- the gas-phase reaction COF2 → CF2 + O: CCSD(T)//PBE0-D3(BJ) (remark: not checked against measurements) bond dissociation enthalpy, ΔH_298 648.9 kJ/mol
- gas-phase dissociative electron attachment e⁻ + GeMe4 → GeMe3 + CH3⁻: CCSD(T)//ωB97X-D3(BJ) (remark: not checked against measurements) thermodynamic threshold energy at 0 K 3.43 eV
- AlH$_{2}$(acac)* on Cu(111), acac: acetylacetonate: r2SCAN+rVV10//rev-vdW-DF2 (remark: the same calculation in rev-vdW-DF2 missed its lab check on binding energies; some starts fell apart, so it may be short-lived) Gibbs adsorption energy within the harmonic approximation at 200 °C and 10 Pa -0.57 eV, Gibbs adsorption energy within the harmonic approximation at 300 °C and 10 Pa -0.29 eV, Gibbs adsorption energy within the harmonic approximation at 400 °C and 10 Pa -0.02 eV
- AlN(0001) with 0.75 ML OH and 0.25 ML H$_{2}$O on the top-layer Al sites, etch step *Al + *OH + HF(g) + NH3(g) → *Al-F + H2O(g) + NH3(g) (HF turning OH into H2O, with NH3 as the proton's relay), 1.00 nm² surface cell: r2SCAN+rVV10 (remark: other bonds change too; the polar slab has an unscreened field; the saddle covers only a later part of the step; the surface is metastable, as it has a lower form) Al-F distance at the transition state (a bond that the reaction forms) 2.84 Å, N-H distance at the transition state (a bond that the reaction forms) 1.01 Å, O-H distance at the transition state (a bond that the reaction forms) 1.02 Å, scissile F–H bond length in the transition structure 2.75 Å, scissile N–H bond length in the transition structure 1.68 Å, scissile O–Al bond length in the transition structure 1.81 Å
- isolated Ru(ads) on biaxially strained Ti(0001) (ε = −3%, compressive): DFT (PBEsol) (remark: probably depends on the cell's size; the clean slab's structure differs between functionals) shortest distance to an Ti atom at the transition state of the lowest-barrier hop 2.23 Å, perpendicular height at the transition state for the most favourable hop, referenced to the clean surface's highest atom 1.24 Å, Hirshfeld spin moment (absolute value) of the diffusing adatom at the top of the lowest hopping barrier 0.00 Bohr magnetons
- gas-phase reaction IrHCl2 → IrCl + HCl: CCSD(T)//PBE0-D3(BJ) (remark: not checked against measurements; the saddle lies below the separated products; the program warned about an electronic state) one-step enthalpic barrier at 298 K 116.3 kJ/mol
- near-interface oxygen vacancy in a-Al$_{2}$O$_{3}$/a-In$_{3}$GaZn$_{2}$O$_{8}$, interface 1, depth 2.6 Å into a-In$_{3}$GaZn$_{2}$O$_{8}$, CN(In) = 3, CN(Zn) = 1, Fermi energy at the a-In$_{3}$GaZn$_{2}$O$_{8}$ VBM, molecular O$_{2}$ as reference: r2SCAN meta-GGA (remark: one site in one model; not converged with the cell's size; not checked against measurements) ΔE$_{f}$, charge state +1 2.43 eV
- H/Si(100)-(2×1) at one H per dimer atom, reaction Si-H* + Ru(EtCp)(dmpd) → Si-Ru(dmpd)* + EtCpH (with further changes of bonds; Ru(EtCp)(dmpd) = (2,4-dimethylpentadienyl)(ethylcyclopentadienyl)ruthenium), 1.18 nm² supercell: rev-vdW-DF2//r2SCAN+rVV10 (remark: not checked against measurements) reaction energy with the products still adsorbed, referenced to the separated reactants 0.27 eV
- B-Ta$_{2}$O$_{5}$ in C2/c, Sr at the Ta position (Sr$_{\mathrm{Ta}}$): r2SCAN meta-GGA minimum Sr–O interatomic distance in charge state +3 2.29 Å, Sr off-site displacement, q = +3 0.42 Å, minimum Sr–O interatomic distance in charge state +1 2.27 Å, Sr off-site displacement, q = +1 0.46 Å, minimum Sr–O interatomic distance in charge state -1 2.30 Å, Sr off-site displacement, q = -1 0.48 Å
- Ir(111)-(2×2)-O (θ = 1/4, fcc sites), Cl atom (bonded to Ta, and to Ir of the surface; one of 2 alike) of intact adsorbed TaCl5, adsorbed at a surface density of 0.98 × 10¹⁴ per cm²: r2SCAN ΔSCF on r2SCAN+rVV10 geometries (remark: its lab check passed, but had no case like this; at best metastable, as a reacted form is lower; a bond of the surface opens) Cl 2p3/2 core-level binding energy relative to E$_{F}$ (calibrated against one experimental peak) 197.85 eV
- free-standing (110) slab of monoclinic (P21/c) HfO$_{2}$ with 8 cation layers, 2-by-1 cell, both faces clean: r2SCAN+rVV10 (remark: not checked against measurements) mean cation–O bond length for 2-coordinate O at the surface 1.98 Å, average q$_{Bader}$ of surface O bound to 2 cations -1.25 e, mean cation–O bond length for 3-coordinate O at the surface 2.10 Å, average q$_{Bader}$ of surface O bound to 3 cations -1.31 e
- reaction Ru(C6H6)(chd)* → Ru(chd)* + C6H6* on Ru(0001) precovered with 5.0 O per nm², 1.59 nm² cell, chd: 1,3-cyclohexadiene: harmonic transition-state theory on rev-vdW-DF2 (remark: this method missed its lab check on clean surfaces' barriers; any barrier to entering the layer is left out; DFT didn't follow the whole path; the saddle is mainly another motion than the bond's breaking; may be too fast, as any rise to the separated fragments isn't counted) log10 of the reactive sticking probability at 300 °C, assuming no blocking by the layer -2.2
- substitutional Zn at the Co site 4.3 Å below the Co/Si-terminated CoSi(100) surface: RPBE on rescaled rev-vdW-DF2 geometries (remark: the same calculation in rev-vdW-DF2 missed its lab check on pure metals; the clean slab may be magnetic) Zn_Co defect formation energy (μ_Zn from solid Zn, μ_Co from ferromagnetic bulk Co) 2.03 eV
- α-quartz SiO$_{2}$, N-Mg pair (N$_{\mathrm{O}}$–Mg$_{\mathrm{Si}}$), charge -1, spin 1, about C1 symmetry, nucleus: Si with 3 O at 1.60 Å and 1 N at 1.76 Å, 1.76 Å from the atom with the most spin: DD-PBE0 on HSE06 geometries (remark: the isotropic part lacks core polarization) ²⁹Si isotropic hyperfine coupling constant 35.4 MHz, anisotropic ²⁹Si hyperfine constant b (A∥ = a + 2b) -0.70 MHz
- phosphorus–titanium neutral-atom pair in isolation, lowest-energy electronic solution found, head-on encounter, energy as E$_{CM}$: scalar-relativistic r2SCAN (remark: not checked against measurements) r$_{min}$ at 300 eV 0.688 Å, r$_{min}$ at 1000 eV 0.447 Å, r$_{min}$ at 3000 eV 0.2919 Å
- an extra Al atom in amorphous Ta39Al14N47, relaxed from the largest voids, mean over sites: r2SCAN meta-GGA (remark: not checked against measurements; a learned potential made the glass) solution energy with respect to elemental bulk Al 0.86 eV
- CHC* + O* → C2* + OH* on Mo(110): harmonic transition-state theory on optB88-vdW//rev-vdW-DF2 (remark: the same calculation in rev-vdW-DF2 missed its lab check on barriers) log10 of the site-normalized forward rate constant in s⁻¹ at unit coverages, 200 °C -4.5, log10 of the site-normalized forward rate constant in s⁻¹ at unit coverages, 300 °C -1.4, log10 of the site-normalized forward rate constant in s⁻¹ at unit coverages, 400 °C 0.8, log10 of the reverse rate constant in s⁻¹ at 300 °C, per site at unit coverages 7.1
- (010) face of orthorhombic NiSi (Pnma, b shortest), initially bare, with chlorine adsorbed at an areal density of 7.1 atoms nm⁻², 1.13 nm² surface cell: r2SCAN+rVV10 (remark: a rebuilt layer, which a real surface needn't reach; from a provisional projection; the starting surface has a lower form) Cl-Si ICOHP (avg.), added Cl attached to 1 Si -7.07 eV, mean ICOBI per Cl–Si bond, added Cl with 1 Si neighbors 0.87
- monoclinic (P21/c) HfO2 with Sr on 6.25% of the cation sites and compensating vacancies on 3.12% of the O sites, clamped to the polar phase's (001) plane at 0% biaxial strain, in its own lowest orientation, one quasi-random Hf30Sr2O62 cell: DFT (PBEsol) (remark: not checked against measurements) average low-frequency dielectric constant at constant strain 19.3, strain-clamped static relative permittivity normal to the film, longest cell axis out of plane and unique twofold axis in plane 16.4, mean high-frequency relative permittivity 4.86, minimum principal static dielectric constant (clamped, constant strain) 15.8, intermediate principal component of the static permittivity tensor (clamped) 19.4, largest principal static dielectric constant at fixed strain 22.8
- a-InGaZnO$_{4}$ (cooling rate 270 K/ps), O atom (bonded to 1 In and 2 Ga at 1.87 to 2.15 Å), defect-free, melt-quenched sample 8: r2SCAN with semicore states (remark: such values missed their lab check; a learned potential made the glass) ¹⁷O quadrupole coupling C_Q (eQV_zz/h) 5.70 MHz
- reaction HMe-amd* → Me-amd* + H* on Al/Ni-terminated NiAl(110), HMe-amd: N,N'-dimethylacetamidine, Me-amd: N,N'-dimethylacetamidinate: RPBE//rev-vdW-DF2 (remark: not checked against measurements) reaction energy at infinite separation of the adsorbed species -0.73 eV
- the gas-phase dissociative electron attachment e⁻ + MoO2Cl2(OH2) → MoOCl2(OH2) + O⁻: PBE0-D3(BJ)//ωB97X-D3(BJ) (remark: not checked against measurements) thermodynamic threshold energy at 0 K 4.05 eV
- cubic TiN(153) slab in Fm$\bar{3}$m, unreconstructed, vicinal to N-ended (111), lowest-energy edge termination in PBEsol at midway chemical potentials, whose least coordinated atom is N with 3 neighbours, with 1 fewer N atom per period than the crystal and its terraces would have: DFT (PBEsol) (remark: not checked against measurements) electron work function 3.8 eV [expt.: TiN (Fm-3m): work function = 3.74 eV (approximate value)]
- hydrogenated amorphous silicon carbide (a-SiC:H, 42 at.% H, Si$_{40}$C$_{44}$H$_{60}$ cell), reaction Si-Si + HF → Si-F + H-Si of one molecule with one Si-Si bond, one typical scissile bond of 2.4 Å, first coordination shell of the attacked Si: 1 H, 1 C, 2 Si, of the leaving Si: 3 C, 1 Si at 89°, 111° and 119° from the bond: r2SCAN+rVV10 (remark: the glass is a bond-switching model; other bonds change too; the highest of 2 saddles) transition-state ΔZPE with respect to the free molecule and the bare glass -0.08 eV
- the gas-phase dissociation YH2(OH)⁺ (rearranged) → YH(OH)⁺ + H: ωB97M-V//ωB97X-D3(BJ) (remark: not checked against measurements) ΔE$_{diss}$(0 K) 1.74 eV
- Ta(NMe2)5 adsorbed on bare Rh(111), molecular adsorption, coverage 1.01 nm⁻²: r2SCAN+rVV10 (remark: this method missed its lab check; at best metastable, as a reacted form is lower in r2SCAN+rVV10) electronic adsorption energy ΔE$_{ads}$, exothermic negative -2.49 eV
- gaseous nitric acid (HNO3), O atom (bonded to N; one of 2 alike), single molecule in vacuum: r2SCAN+rVV10 oxygen–nitrogen bond length 1.21 Å
- gaseous TaOI, name: iodooxotantalum: CCSD(T)//ωB97X-D3(BJ) (remark: not checked against measurements; a ground state's spin is unsure; probably a little low, as the bonds to iodine come out too short) vertical electron affinity 1.90 eV
- Sc/V co-substituted ZrO$_{2}$ (monoclinic, P21/c) with cation fractions of 9.38% and 9.38%, respectively, stress-free, Zr$_{26}$Sc$_{3}$V$_{3}$O$_{64}$ SQS supercell, one configuration: DFT-LDA (remark: not checked against measurements) mean high-frequency relative permittivity 5.70
- surface step AlH$_{2}$(N(CH$_{3}$)$_{3}$)* → AlH$_{2}$* + N(CH$_{3}$)$_{3}$* on the Al/Co-terminated CoAl(110) surface: RPBE//rev-vdW-DF2 forward activation barrier from the adsorbed reactant 0.59 eV
- Si–Si bond cleavage by water in the Si cluster model Si(SiH$_{3}$)F$_{2}$-SiH$_{3}$ in the aqueous phase, 3 additional explicit water molecules, pure water, associative mechanism: ωB97M-V/SMD//B3LYP-D4 (remark: this method missed its lab check) gas-phase electronic component of the free-energy barrier at 25 °C 118.3 kJ/mol, continuum solvation contribution to the Gibbs energy of activation at 25 °C -85.1 kJ/mol, contribution of the zero-point energy change to the free energy of activation at 25 °C 0.7 kJ/mol, ΔH$_{therm}$ contribution to ΔG‡(25 °C) -2.1 kJ/mol, activation entropy term −TΔS‡ at 25 °C 47.5 kJ/mol
- second transition state for Sn–O bond cleavage in Sn(OH)$_{3}$-OSn(OH)$_{3}$ (SnO$_{2}$ cluster model) by HF in aqueous solution, 4 further explicit waters, etchant at 1 mol/L, a path on which the metal first binds the new group; at this point: Sn-O breaks: ωB97M-V/SMD//B3LYP-D4 Wiberg bond index of the Sn–O bond to the leaving group 0.05, IAO-derived charge of the tin center 2.00 e, q$_{IAO}$(leaving O) -0.93 e